First-principles data

monoclinic ZrO2 (P21/c), Os on Zr's site, charge +1, spin 3/2, about C1 symmetry, nucleus: Zr with 7 O at 2.04 to 2.25 Å, 3.22 Å from the atom with the most spin / r2SCAN on HSE06 geometries (remark: hardly checked against measurements for such a metal; the isotropic part is numerically unsure by about 3 MHz; the isotropic part lacks core polarization; in a test radical the isotropic part was over 25% off the all-electron value) / ⁹¹Zr Fermi contact term A_iso: -6.90 MHz
ordered Hf0.5Zr0.5O2 (Pc), Al–N defect pair (Al(Hf)–N(O)), polar orthorhombic phase, Hf and Zr in alternate (001) planes, charge +3, spin 1/2, on the O site with 2 Hf and 1 Zr at a mean 2.11 Å, about C1 symmetry, nucleus: Zr with 7 O at 2.09 to 2.28 Å, 3.19 Å from the atom with the most spin / hybrid DFT (HSE06) (remark: the isotropic part is numerically unsure by about 3 MHz; the isotropic part lacks core polarization) / ⁹¹Zr Fermi contact term A_iso: -8.77 MHz